Computed values

## ZrSn₂ (#70), structure optimized with r2SCAN, axes chosen so that c > b > a
LAK + Boltzmann transport with a constant relaxation time results
remark: the same calculation in r2SCAN missed its lab check on Hall coefficients for a constant mean free path; the mean Hall coefficient's sign depends on the scattering that is assumed
ordinary Hall coefficient R0 at 295 K in a weak field parallel to a (negative for electron-like carriers): -0.828 ×10⁻¹⁰ m³/C
normal Hall coefficient at 295 K (low field along b, negative for n-type conduction): -1.51 ×10⁻¹⁰ m³/C
low-field ordinary RH (295 K, H ∥ c): -1.61 ×10⁻¹⁰ m³/C
ordinary Hall coefficient R0 in the weak-field limit at 295 K, averaged over directions (negative for electron-like carriers): -1.32 ×10⁻¹⁰ m³/C

## cubic Laves phase ZrW₂, r2SCAN-optimized geometry
LAK + Boltzmann transport with a constant mean free path results
remark: the same calculation in r2SCAN missed its lab check; the mean Hall coefficient's sign depends on the scattering that is assumed
normal Hall coefficient at 295 K (low field, negative for n-type conduction): -3.04 ×10⁻¹⁰ m³/C

## ZrPd (#63), r²SCAN geometry, a < c < b setting
r2SCAN + spin-orbit coupling + Boltzmann transport with a constant relaxation time results
remark: the same calculation in r2SCAN missed its lab check on Hall coefficients for a constant mean free path; the lattice has imaginary phonons at 295 K in one or more functionals
ordinary Hall coefficient R0 at 295 K in a weak field parallel to a (negative for electron-like carriers): -6.29 ×10⁻¹⁰ m³/C
normal Hall coefficient at 295 K (low field along b, negative for n-type conduction): 0.135 ×10⁻¹⁰ m³/C
low-field ordinary RH (295 K, H ∥ c): -4.09 ×10⁻¹⁰ m³/C
ordinary Hall coefficient R0 in the weak-field limit at 295 K, averaged over directions (negative for electron-like carriers): -3.41 ×10⁻¹⁰ m³/C

## SrCd2Ge2 (I4/mmm), r2SCAN structure
r2SCAN + Boltzmann transport with a constant mean free path results
remark: this method missed its lab check; the mean Hall coefficient's sign depends on the scattering that is assumed; the bands' parts of the mean Hall coefficient nearly cancel, so unequal scattering could change even its sign
ordinary Hall coefficient R0 at 295 K in a weak field parallel to a (negative for electron-like carriers): -0.985 ×10⁻¹⁰ m³/C
low-field ordinary RH (295 K, H ∥ c): -0.305 ×10⁻¹⁰ m³/C
ordinary Hall coefficient R0 in the weak-field limit at 295 K, averaged over directions (negative for electron-like carriers): -0.758 ×10⁻¹⁰ m³/C

## LaPdSb (#194), r2SCAN-optimized geometry
HSE06 + Boltzmann transport with a constant relaxation time results
remark: the same calculation in r2SCAN missed its lab check on Hall coefficients for a constant mean free path; without dispersion, so weakly bound layers or chains may lie too far apart; its Fermi surface is small, so slight doping could change this greatly; so anisotropic that a polycrystal's value can lie far from the mean
ordinary Hall coefficient R0 at 295 K in a weak field parallel to a (negative for electron-like carriers): 266 ×10⁻¹⁰ m³/C
low-field ordinary RH (295 K, H ∥ c): 277 ×10⁻¹⁰ m³/C
ordinary Hall coefficient R0 in the weak-field limit at 295 K, averaged over directions (negative for electron-like carriers): 270 ×10⁻¹⁰ m³/C

## Re₃B (#63), r²SCAN geometry, a < c < b setting
r2SCAN + spin-orbit coupling + Boltzmann transport with a constant relaxation time results
remark: the same calculation in r2SCAN missed its lab check on Hall coefficients for a constant mean free path; so anisotropic that a polycrystal's value can lie far from the mean
ordinary Hall coefficient R0 at 295 K in a weak field parallel to a (negative for electron-like carriers): -0.771 ×10⁻¹⁰ m³/C
normal Hall coefficient at 295 K (low field along b, negative for n-type conduction): -0.400 ×10⁻¹⁰ m³/C
low-field ordinary RH (295 K, H ∥ c): -0.611 ×10⁻¹⁰ m³/C
ordinary Hall coefficient R0 in the weak-field limit at 295 K, averaged over directions (negative for electron-like carriers): -0.594 ×10⁻¹⁰ m³/C

## SrIn₃ (#194), r2SCAN-optimized geometry
LAK + Boltzmann transport with a constant relaxation time results
remark: the same calculation in r2SCAN missed its lab check on Hall coefficients for a constant mean free path
ordinary Hall coefficient R0 at 295 K in a weak field parallel to a (negative for electron-like carriers): 0.255 ×10⁻¹⁰ m³/C
low-field ordinary RH (295 K, H ∥ c): 6.07 ×10⁻¹⁰ m³/C
ordinary Hall coefficient R0 in the weak-field limit at 295 K, averaged over directions (negative for electron-like carriers): 2.19 ×10⁻¹⁰ m³/C

## W₂N (#141), r2SCAN-optimized geometry
r2SCAN + Boltzmann transport with a constant mean free path results
remark: this method missed its lab check; the lattice has imaginary phonons at 295 K in one or more functionals
ordinary Hall coefficient R0 at 295 K in a weak field parallel to a (negative for electron-like carriers): -2.19 ×10⁻¹⁰ m³/C
low-field ordinary RH (295 K, H ∥ c): -1.40 ×10⁻¹⁰ m³/C
ordinary Hall coefficient R0 in the weak-field limit at 295 K, averaged over directions (negative for electron-like carriers): -1.93 ×10⁻¹⁰ m³/C

## La₃Pd₄Ge₄ (#71), structure optimized with r2SCAN, axes chosen so that c > b > a
HSE06 + Boltzmann transport with a constant relaxation time results
remark: the same calculation in r2SCAN missed its lab check on Hall coefficients for a constant mean free path; so anisotropic that a polycrystal's value can lie far from the mean
ordinary Hall coefficient R0 at 295 K in a weak field parallel to a (negative for electron-like carriers): 3.64 ×10⁻¹⁰ m³/C
normal Hall coefficient at 295 K (low field along b, negative for n-type conduction): 4.16 ×10⁻¹⁰ m³/C
low-field ordinary RH (295 K, H ∥ c): -1.01 ×10⁻¹⁰ m³/C
ordinary Hall coefficient R0 in the weak-field limit at 295 K, averaged over directions (negative for electron-like carriers): 2.27 ×10⁻¹⁰ m³/C

## Pt₂Ga (#51), crystal structure from r²SCAN, cell edges b, c, a in order of increasing length
PBEsol + Boltzmann transport with a constant mean free path results
remark: the same calculation in r2SCAN missed its lab check
ordinary Hall coefficient R0 at 295 K in a weak field parallel to a (negative for electron-like carriers): -15.0 ×10⁻¹⁰ m³/C
normal Hall coefficient at 295 K (low field along b, negative for n-type conduction): -36.0 ×10⁻¹⁰ m³/C
low-field ordinary RH (295 K, H ∥ c): 13.1 ×10⁻¹⁰ m³/C
ordinary Hall coefficient R0 in the weak-field limit at 295 K, averaged over directions (negative for electron-like carriers): -12.6 ×10⁻¹⁰ m³/C

## HfSb (#63), structure optimized with r2SCAN, axes chosen so that c > b > a
r2SCAN + spin-orbit coupling + Boltzmann transport with a constant relaxation time results
remark: the same calculation in r2SCAN missed its lab check on Hall coefficients for a constant mean free path; the mean Hall coefficient's sign depends on the scattering that is assumed
ordinary Hall coefficient R0 at 295 K in a weak field parallel to a (negative for electron-like carriers): -2.61 ×10⁻¹⁰ m³/C
normal Hall coefficient at 295 K (low field along b, negative for n-type conduction): 4.90 ×10⁻¹⁰ m³/C
low-field ordinary RH (295 K, H ∥ c): -4.18 ×10⁻¹⁰ m³/C
ordinary Hall coefficient R0 in the weak-field limit at 295 K, averaged over directions (negative for electron-like carriers): -0.628 ×10⁻¹⁰ m³/C

## La7Pt3 (P63mc), r2SCAN structure
r2SCAN + Boltzmann transport with a constant relaxation time results
remark: this method missed its lab check on Hall coefficients for a constant mean free path; the mean Hall coefficient's sign depends on the scattering that is assumed
ordinary Hall coefficient R0 at 295 K in a weak field parallel to a (negative for electron-like carriers): 8.70 ×10⁻¹⁰ m³/C
low-field ordinary RH (295 K, H ∥ c): -8.47 ×10⁻¹⁰ m³/C
ordinary Hall coefficient R0 in the weak-field limit at 295 K, averaged over directions (negative for electron-like carriers): 2.98 ×10⁻¹⁰ m³/C